Task: estimate the MS0 result for Mg4S2SeTe in P-4m2, no. 115.
Answer: formation energy -1.36 eV atom⁻¹

Q: What does DFT-LDA give for BaCaGe2Hg2 in P-3m1, no. 164 (1 + 1 superlattice) (remark: doubtful: it includes the strain energy of another functional's geometry)?
A: The formation energy is -0.70 eV atom⁻¹.

Task: estimate the DFT (PBEsol) result for O2Pb3Sn2Sr3 in R-3m, no. 166 (1 + 1 superlattice).
Answer: formation energy -1.00 eV atom⁻¹

Task: estimate the r²SCAN+D3(BJ) result for S2Se6SnTiZr2 in Cm, no. 8 (2 + 2 superlattice).
Answer: formation energy -1.24 eV atom⁻¹

Task: estimate the r2SCAN meta-GGA result for S2SeTeZn4 in P2221, no. 17 (2 + 2 superlattice).
Answer: formation energy -0.81 eV atom⁻¹

Task: estimate the HSE06 hybrid DFT result for CRu in P-6m2, no. 187 (remark: doubtful: it includes the strain energy of another functional's geometry).
Answer: formation energy 0.61 eV atom⁻¹

Task: estimate the PET-OMat-S (machine-learned potential) result for Co2Ta in Fd-3m, no. 227.
Answer: formation energy -0.23 eV atom⁻¹

Q: What does DFT-LDA give for Au2Li2Ni in Pmmn, no. 59 (2 + 2 superlattice) (remark: doubtful: it includes the strain energy of another functional's geometry)?
A: The formation energy is -0.21 eV atom⁻¹.

Q: What does DFT-LDA give for AuNi3 in C2/m, no. 12 (remark: doubtful: it includes the strain energy of another functional's geometry)?
A: The formation energy is 0.17 eV atom⁻¹.

Q: What does DFT (PBEsol) give for BaGaLi2 in R-3m, no. 166?
A: The formation energy is -0.17 eV atom⁻¹.

Task: estimate the SCAN+rVV10 result for Cr2Rh3Ru3Zn4 in Pmmm, no. 47 (1 + 1 superlattice) (remark: doubtful: it includes the strain energy of another functional's geometry).
Answer: formation energy -0.11 eV atom⁻¹

Q: What does WC give for LuNbCo4 in F-43m (remark: doubtful: it includes the strain energy of another functional's geometry)?
A: The formation energy is -0.20 eV atom⁻¹.

Task: estimate the DFT (PBEsol) result for Cu2AlGaTe4 in I-4 (1 + 1 superlattice).
Answer: formation energy -0.27 eV atom⁻¹

Task: estimate the HSE06 hybrid DFT result for a 2D form of Ga2Mn2Se5 (remark: not the ground state; doubtful: it includes the strain energy of another functional's geometry).
Answer: formation energy -0.84 eV atom⁻¹

Q: What does OFR2 give for V4Pt in R-3m (remark: doubtful: it includes the strain energy of another functional's geometry)?
A: The formation energy is -0.30 eV atom⁻¹.

Task: estimate the r2SCAN meta-GGA result for AuCdSc2 in P4/mmm, no. 123.
Answer: formation energy -0.62 eV atom⁻¹

Task: estimate the RPA@r²SCAN result for CeN2Sr in R-3m, no. 166.
Answer: formation energy -1.33 eV atom⁻¹

Q: What does PET-OMat-S (machine-learned potential) give for Ag2AlInLa in I4mm, no. 107 (3 + 3 superlattice)?
A: The formation energy is -0.33 eV atom⁻¹.

Task: estimate the optB88-vdW result for CaPtSi in P4/nmm (remark: doubtful: it includes the strain energy of another functional's geometry).
Answer: formation energy -0.82 eV atom⁻¹

Task: estimate the MACE-MPA-0 (machine-learned potential) result for CdPdPtSc in I-4m2, no. 119.
Answer: formation energy -0.82 eV atom⁻¹

Task: estimate the r²SCAN+SOC result for AgAuIn2 in Pmc21 (1 + 1 superlattice) (remark: doubtful: it includes the strain energy of another functional's geometry).
Answer: formation energy -0.15 eV atom⁻¹

Task: estimate the rMS-RPBEl result for Cu4ScSn in F-43m, no. 216 (remark: doubtful: it includes the strain energy of another functional's geometry).
Answer: formation energy -0.25 eV atom⁻¹

Q: What does HSE06 hybrid DFT give for B2 LiMg?
A: The formation energy is -0.07 eV atom⁻¹.

Task: estimate the HSE06 hybrid DFT result for AlInK2Sb2 in P21/m, no. 11 (4 + 4 superlattice).
Answer: formation energy -0.41 eV atom⁻¹